Simulation summary

* neutral Be atom interacting with a neutral Se atom in vacuum, lowest-lying state found, measured from the free-atom dissociation limit: scalar-relativistic LDA (remark: not checked against measurements) interaction energy ΔE_int at 0.35 Å 808.5 eV, interaction energy ΔE_int at 0.4 Å 589.3 eV, interaction energy ΔE_int at 0.45 Å 431.1 eV, interaction energy ΔE_int at 0.5 Å 316.9 eV, interaction energy ΔE_int at 0.6 Å 177.5 eV, interaction energy ΔE_int at 0.7 Å 105.5 eV